Simulation summary

1. diamond-cubic Ge [Fd-3m], Co on Ge's site, neutral, 1 unpaired electron: PBEsol (remark: from a small supercell, whose images affect the defect strongly; the host's gap nearly or wholly closes in this functional; sensitive to a small gap between the defect's levels) force constant k of the Co–Ge stretch (3 nearest Ge atoms) 7.4 eV/Å², k_stretch(Co–Ge) for the 4th nearest Ge 8.0 eV/Å²